Simulation summary

With r2SCAN meta-GGA, we obtain for the (100) surface of tetragonal CaAg2Zn2 (I4/mmm) (film thickness 8.3 Å) a work function of 3.70 eV.